Computed values

At the r2SCAN+rVV10 level, BiI2F [Immm] shows an effective mass of holes in the a direction of 0.62 mₑ, an effective hole mass parallel to b of 1.7 mₑ and an effective hole mass along the crystallographic c axis of 2.7 mₑ. At the r2SCAN+rVV10 level, Ba₂TeI₂ [P3̄m1] shows a zz component of the Ba electric-field-gradient tensor in its principal axis system of 2.46 ×10²¹ V/m², a Ba quadrupolar asymmetry parameter ηQ of 0.00, a magnitude of the Ba quadrupole coupling constant of 14.0 MHz, a highest nuclear quadrupole resonance frequency of barium of 7.02 MHz, a zz component of the Te electric-field-gradient tensor in its principal axis system of -2.62 ×10²¹ V/m² and a Te quadrupolar asymmetry parameter ηQ of 0.00. According to r2SCAN+rVV10, K₂PaNpTe₄ [P2/m] has a Pa spin moment magnitude (with SOC) of 1.34 Bohr magnetons, a Np spin moment magnitude (with SOC) of 3.78 Bohr magnetons and a total spin magnetic moment with spin-orbit coupling of 5.80 μB per formula unit. According to r²SCAN, La3Au2Ge4 [C2/m] has a free-carrier plasma frequency of 2.70 eV, a Fermi-surface rms average of vF of 3.62 ×10⁵ m/s, an electrical resistivity times electron MFP of 28.3 ×10⁻¹⁶ Ω m², a minimum plasma frequency of 1.95 eV, an ωp,max of 3.40 eV and a figure of merit ρλ along the optimal transport axis of 20.9 ×10⁻¹⁶ Ω m². At the r²SCAN level, BaAg₂ZnF₈ [P1̄] shows a max. atomic-sphere spin moment ms of 0.55 Bohr magnetons. According to r²SCAN, Sc₅Pt₄Al [P4/mmm] has a total DOS at the Fermi energy calculated with SOC of 0.56 per eV per atom and a cohesion energy calculated with SO coupling of 5.54 eV atom⁻¹. According to r²SCAN, TaCuGe₂ [P4/nmm] has a magnitude of the Cu quadrupole coupling constant of 11.6 MHz and a highest nuclear quadrupole resonance frequency of copper of 5.82 MHz. According to r2SCAN+U+rVV10, Ti₇Br₁₆ [P2₁/c] has an incompressibility of 20 GPa. At the r²SCAN level, Ag14AlSi [Amm2] shows a volume per atom of 17.0 Å³ per atom. At the r²SCAN level, V₁₂CrGa₃ [Pmmm] shows a calculated bandgap of 0.00 eV. At the r²SCAN level, Zn₆Ga₅Al [C2/m] shows a free-carrier plasma frequency of 9.54 eV, a Fermi-surface rms average of vF of 14.8 ×10⁵ m/s, an electrical resistivity times electron MFP of 8.35 ×10⁻¹⁶ Ω m², a minimum plasma frequency of 7.33 eV, an ωp,max of 10.48 eV and a figure of merit ρλ along the optimal transport axis of 6.98 ×10⁻¹⁶ Ω m². According to r2SCAN + SOC, Cs₂NaTlI₄ [P2/m] has a spin-orbit-induced spin splitting in the valence band of 0.00 meV, a linear-in-k valence-band spin-splitting parameter of 0.00 eV Å, a CB spin splitting of 0.00 meV and a spin-splitting parameter α of the conduction band of 0.00 eV Å. At the r²SCAN level, YCu₂In₅ [Immm] shows an abs. cross section per particle volume (small sphere in water, 400–700 nm) of 9.7 μm²/μm³ and an abs. cross section per particle volume (small sphere in water, 700–1350 nm) of 3.0 μm²/μm³. According to r²SCAN, Pd₂ZnAl [P4/mmm] (remark: metallic, and in good metals electrons carry most of the heat) has a bulk modulus divided by modulus of rigidity of 3.84, a longitudinal wave velocity of 4.94 km s⁻¹, a sound velocity vT (shear mode) of 2.17 km s⁻¹, a Debye-averaged speed of sound of 2.45 km s⁻¹, a Debye temperature of 303 K and a κ_min of 0.89 W/m-K. According to r²SCAN, Sr2CuTe2F2 [P-4m2] has a total magnetic moment per atom of 0.00 Bohr magnetons per atom. According to r2SCAN+U, Fe₂Sc₂O₇ [Fd3̄m] has an E_form of -2.47 eV atom⁻¹.